First-principles data

Q: What does HSE06 hybrid DFT give for Mg2Y2Ag3Au (I4mm)?
A: The compression modulus is 65 GPa.

Task: estimate the PET-OMat-S (machine-learned potential) result for Ti2WNi (P4/mmm, #123).
Answer: compression modulus 164 GPa

Task: estimate the GFN1-xTB (tight binding) result for TaTi3C2N2 (P4/mmm, #123).
Answer: compression modulus 270 GPa

Task: estimate the DFT (PBEsol) result for antiperovskite La3AlC.
Answer: compression modulus 60 GPa

Q: What does MACE-MPA-0 (machine-learned potential) give for Hg3ZnS3Se (P3m1, #156)?
A: The compression modulus is 47 GPa.

Task: estimate the DFT (PBEsol) result for Cu2Hg2In2TeS5 (P1, #1).
Answer: compression modulus 64 GPa

Q: What does DFT (PBEsol) give for Sn7S5SeTe (R3m, #160)?
A: The compression modulus is 58 GPa.

Task: estimate the DFT (PBEsol) result for Ba2SrS3 (P-3m1, #164).
Answer: compression modulus 48 GPa